crystal; system; theory; remark; result
dissociation of aqueous [TiF₂(OH)₂(H₂O)₂] into H⁺ and [TiF₂(OH)₃(H₂O)]⁻; -; PBE0-D3(BJ)/SMD//B3LYP-D4 with 12 explicit outer waters; "the same calculation in ωB97M-V/SMD missed its lab check; the method's mean absolute error on like measurements is 2.2 log units"; pKa at 25 °C 5.9
ionization equilibrium [Hg(OH)(H₂O)₃]⁺ ⇌ H⁺ + [Hg(OH)₂(H₂O)] + H₂O in aqueous media; -; r²SCAN-D4/SMD//B3LYP-D4 with 12 explicit outer waters; "the same calculation in ωB97M-V/SMD missed its lab check; the method's mean absolute error on like measurements is 2.6 log units"; pKa at 25 °C 2.0
the aqueous equilibrium [MoO2(O2)(OH)]⁻ ⇌ [MoO3(O2)]²⁻ + H⁺; ligand, in any protonation state: peroxide; r²SCAN-D4/SMD//B3LYP-D4 with no outer waters and a literature proton hydration energy; "the same calculation in ωB97M-V/SMD missed its lab check; the method's mean absolute error on like measurements is 4.0 log units"; pKa at 25 °C 11.8
[In(CH₃N₅)(OH)(H₂O)₄]²⁺(aq) ⇌ [In(CH₃N₅)(OH)₂(H₂O)₃]⁺(aq) + H⁺(aq); ligand, in any protonation state: 5-aminotetrazolate; ωB97M-V/SMD//B3LYP-D4 with 12 explicit outer waters; "this method missed its lab check; the method's mean absolute error on like measurements is 1.6 log units"; "pKa at 25 °C 6.7; standard Gibbs energy of reaction at 25 °C 38.2 kJ/mol"
dissociation of aqueous [NbO(OH)₃(H₂O)₂] into H⁺ and [NbO(OH)₄(H₂O)]⁻; -; r²SCAN-D4/SMD//B3LYP-D4 with no outer waters and a literature proton hydration energy; "the same calculation in ωB97M-V/SMD missed its lab check; the method's mean absolute error on like measurements is 4.0 log units"; pKa at 25 °C 7.4
loss of H⁺ and H₂O from [Ca(NH₃)(H₂O)₇]²⁺ to give [Ca(NH₃)(OH)(H₂O)₅]⁺ in aqueous solution; -; r²SCAN-D4/SMD//B3LYP-D4 with 12 explicit outer waters; "the same calculation in ωB97M-V/SMD missed its lab check; the method's mean absolute error on like measurements is 2.6 log units"; pKa at 25 °C 8.9
dissociation of aqueous [WO(OH)₃(H₂O)₂] into H⁺ and [WO(OH)₄(H₂O)]⁻; -; r²SCAN-D4/SMD//B3LYP-D4 with 12 explicit outer waters; "the same calculation in ωB97M-V/SMD missed its lab check; the method's mean absolute error on like measurements is 2.6 log units"; pKa at 25 °C 4.7
dissociation of aqueous C₇H₆NO₄⁺ into H⁺ and C₇H₅NO₄; ligand, in any protonation state: dipicolinate; ωB97M-V/SMD//B3LYP-D4 with no outer waters and a literature proton hydration energy; "this method missed its lab check; the method's mean absolute error on like measurements is 3.0 log units"; "pKa at 25 °C -5.4; standard Gibbs energy of reaction at 25 °C -30.7 kJ/mol"
the aqueous equilibrium [ZnCl2(H2O)2] ⇌ [ZnCl2(OH)(H2O)]⁻ + H⁺; -; LC-ωPBE-D3(BJ)/SMD//B3LYP-D4 with no outer waters and a literature proton hydration energy; "the same calculation in ωB97M-V/SMD missed its lab check; the method's mean absolute error on like measurements is 4.1 log units"; pKa at 25 °C 9.9
ionization equilibrium [VO₂(C₃H₄O₄)(H₂O)₃]⁺ ⇌ H⁺ + [VO(C₃H₂O₄)(OH)(H₂O)₂] + H₂O in aqueous media; ligand, in any protonation state: malonate; PBE0-D3(BJ)/SMD//B3LYP-D4 with no outer waters and a literature proton hydration energy; "the same calculation in ωB97M-V/SMD missed its lab check; the method's mean absolute error on like measurements is 4.1 log units"; pKa at 25 °C -5.4
dissociation of aqueous [Ni(C₃H₂O₄)(H₂O)₄] into H⁺ and [Ni(C₃H₂O₄)(OH)(H₂O)₃]⁻; ligand, in any protonation state: malonate; r²SCAN-D4/SMD//B3LYP-D4 with 12 explicit outer waters; "the same calculation in ωB97M-V/SMD missed its lab check; the method's mean absolute error on like measurements is 2.6 log units"; pKa at 25 °C 7.3
aqueous hydrolysis step [Ge(HO₂)(OH)₄]⁻ + H₂O → [Ge(HO₂)(OH)₅]²⁻ + H⁺; ligand, in any protonation state: peroxide; ωB97M-V/C-PCM//B3LYP-D4 with no outer waters and a literature proton hydration energy; the same calculation in ωB97M-V/SMD missed its lab check; pKa at 25 °C 22.2
reaction [NbO(O₂)(OH)₂(H₂O)₂]⁻(aq) ⇌ [NbO(O₂)(OH)₃(H₂O)]²⁻(aq) + H⁺(aq); ligand, in any protonation state: peroxide; DLPNO-CCSD(T)/CBS//B3LYP-D4 plus ωB97M-V/SMD solvation with no outer waters and a literature proton hydration energy; "the same calculation in ωB97M-V/SMD missed its lab check; the method's mean absolute error on like measurements is 4.4 log units"; pKa at 25 °C 14.1
dissociation of aqueous [Hf(H₃SiO₄)(OH)₃(H₂O)₂] into H⁺ and [Hf(H₃SiO₄)(OH)₄(H₂O)]⁻; ligand, in any protonation state: silicate; ωB97M-V/SMD//B3LYP-D4 with 12 explicit outer waters; "this method missed its lab check; the method's mean absolute error on like measurements is 1.6 log units"; "pKa at 25 °C 5.2; standard Gibbs energy of reaction at 25 °C 29.9 kJ/mol"
aqueous equilibrium HP2O7³⁻ ⇌ P2O7⁴⁻ + H⁺; ligand, in any protonation state: pyrophosphate; PBE0-D3(BJ)/SMD//B3LYP-D4 with no outer waters and a literature proton hydration energy; "the same calculation in ωB97M-V/SMD missed its lab check; the method's mean absolute error on like measurements is 3.8 log units"; pKa at 25 °C 16.8
dissociation of aqueous C₂H₆NO₂⁺ into H⁺ and C₂H₅NO₂; ligand, in any protonation state: glycinate; ωB97M-V/C-PCM//B3LYP-D4 with no outer waters and a literature proton hydration energy; the same calculation in ωB97M-V/SMD missed its lab check; pKa at 25 °C 2.0
dissociation of aqueous [WO₂(C₂H₄O₂)(OH)₂(H₂O)] into H⁺ and [WO₂(C₂H₃O₂)(OH)₂(H₂O)]⁻; ligand, in any protonation state: acetate; PBE0-D3(BJ)/SMD//B3LYP-D4 with no outer waters and a literature proton hydration energy; "the same calculation in ωB97M-V/SMD missed its lab check; the method's mean absolute error on like measurements is 4.1 log units"; pKa at 25 °C 2.6
aqueous equilibrium [Ni(C4H5O6)(H2O)4]⁺ + H2O ⇌ [Ni(C4H4O6)(H2O)5] + H⁺; ligand, in any protonation state: L-tartrate; LC-ωPBE-D3(BJ)/SMD//B3LYP-D4 with no outer waters and a literature proton hydration energy; "the same calculation in ωB97M-V/SMD missed its lab check; the method's mean absolute error on like measurements is 4.1 log units"; pKa at 25 °C 4.5
acid dissociation [Ti(H₃SiO₄)(OH)₃(H₂O)₂] ⇌ [TiO(H₃SiO₄)(OH)₂]⁻ + H⁺ + 2 H₂O in water; ligand, in any protonation state: silicate; ωB97M-V/SMD//B3LYP-D4 with no outer waters and a literature proton hydration energy; "this method missed its lab check; the method's mean absolute error on like measurements is 4.1 log units"; "pKa at 25 °C 2.4; standard Gibbs energy of reaction at 25 °C 13.9 kJ/mol"
aqueous-phase conversion of [CoCl₂(H₂O)₄]⁺ to [CoCl₂(OH)(H₂O)₃] with release of H⁺; -; LC-ωPBE-D3(BJ)/SMD//B3LYP-D4 with no outer waters and a literature proton hydration energy; "the same calculation in ωB97M-V/SMD missed its lab check; the method's mean absolute error on like measurements is 4.1 log units; a closed shell was kept, though an open one is lower"; pKa at 25 °C 2.1
[Mn(C₃H₄N₂)(H₂O)₅]²⁺(aq) ⇌ [Mn(C₃H₄N₂)(OH)(H₂O)₄]⁺(aq) + H⁺(aq); ligand, in any protonation state: pyrazole; ωB97M-V/C-PCM//B3LYP-D4 with no outer waters and a literature proton hydration energy; the same calculation in ωB97M-V/SMD missed its lab check; pKa at 25 °C 7.4
the aqueous equilibrium [Sb(C2O4)(OH)(H2O)] ⇌ [Sb(C2O4)(OH)2]⁻ + H⁺; ligand, in any protonation state: oxalate; ωB97M-V/SMD//B3LYP-D4 with 12 explicit outer waters plus a DLPNO-CCSD(T) correction found without them; "the same calculation in ωB97M-V/SMD missed its lab check; the method's mean absolute error on like measurements is 1.9 log units"; pKa at 25 °C 3.9
the aqueous equilibrium [Ru(C2H7O7P2)(H2O)5]²⁺ ⇌ [Ru(C2H6O7P2)(H2O)4]⁺ + H2O + H⁺; ligand, in any protonation state: 1-hydroxyethane-1,1-diphosphonate; ωB97M-V/SMD//B3LYP-D4 with 12 explicit outer waters; "this method missed its lab check; the method's mean absolute error on like measurements is 1.6 log units"; "pKa at 25 °C -1.3; standard Gibbs energy of reaction at 25 °C -7.2 kJ/mol"
the aqueous equilibrium [Ce(H2O)8]³⁺ + H2O ⇌ [Ce(OH)(H2O)8]²⁺ + H⁺; -; r²SCAN-D4/SMD//B3LYP-D4 with 12 explicit outer waters; "the same calculation in ωB97M-V/SMD missed its lab check; the method's mean absolute error on like measurements is 2.6 log units; Ce's f orbital was held fixed, which can move it by several kJ/mol"; pKa at 25 °C 6.2
dissociation of aqueous [Fe(C₆H₅O₇)(H₂O)₃] into H⁺ and [Fe(C₆H₅O₇)(OH)(H₂O)₂]⁻; ligand, in any protonation state: citrate; ωB97M-V/C-PCM//B3LYP-D4 with no outer waters and a literature proton hydration energy; the same calculation in ωB97M-V/SMD missed its lab check; pKa at 25 °C 1.1
the aqueous equilibrium [Co(NH2OH)(H2O)5]²⁺ ⇌ [Co(NH2OH)(OH)(H2O)4]⁺ + H⁺; ligand, in any protonation state: hydroxylamine; r²SCAN-D4/SMD//B3LYP-D4 with no outer waters and a literature proton hydration energy; "the same calculation in ωB97M-V/SMD missed its lab check; the method's mean absolute error on like measurements is 4.0 log units"; pKa at 25 °C 5.7
aqueous-phase conversion of [Pd(OH)(H₂O)₃]⁺ to [Pd(OH)₂(H₂O)₂] with release of H⁺; -; ωB97M-V/SMD//B3LYP-D4 with no outer waters and a literature proton hydration energy; "this method missed its lab check; the method's mean absolute error on like measurements is 4.1 log units"; "pKa at 25 °C 2.8; standard Gibbs energy of reaction at 25 °C 15.8 kJ/mol"
ionization of aqueous C₄H₆O₄ to C₄H₅O₄⁻ and H⁺; ligand, in any protonation state: succinate; r²SCAN-D4/SMD//B3LYP-D4 with no outer waters and a literature proton hydration energy; "the same calculation in ωB97M-V/SMD missed its lab check; the method's mean absolute error on like measurements is 3.4 log units"; pKa at 25 °C 7.2
[In(NO₃)(H₂O)₅]²⁺(aq) ⇌ [In(NO₃)(OH)(H₂O)₄]⁺(aq) + H⁺(aq); ligand, in any protonation state: nitrate; ωB97M-V/C-PCM//B3LYP-D4 with no outer waters and a literature proton hydration energy; the same calculation in ωB97M-V/SMD missed its lab check; pKa at 25 °C -6.6
aqueous hydrolysis step [TeOF₅]⁻ + H₂O → [TeOF₅(OH)]²⁻ + H⁺; -; ωB97M-V/SMD//B3LYP-D4 with no outer waters and a literature proton hydration energy; "this method missed its lab check; the method's mean absolute error on like measurements is 4.1 log units"; "pKa at 25 °C 14.7; standard Gibbs energy of reaction at 25 °C 83.8 kJ/mol"
dissociation of aqueous [VOF(OH)₂] into H⁺ and [VO₂F(OH)]⁻; -; ωB97M-V/SMD//B3LYP-D4 with no outer waters and a literature proton hydration energy; "this method missed its lab check; the method's mean absolute error on like measurements is 4.1 log units"; "pKa at 25 °C -1.9; standard Gibbs energy of reaction at 25 °C -10.7 kJ/mol"
the aqueous equilibrium [YF(H2O)7]²⁺ ⇌ [YF(OH)(H2O)6]⁺ + H⁺; -; DLPNO-CCSD(T)/CBS//B3LYP-D4 plus ωB97M-V/SMD solvation with no outer waters and a literature proton hydration energy; "the same calculation in ωB97M-V/SMD missed its lab check; the method's mean absolute error on like measurements is 4.4 log units"; pKa at 25 °C 10.9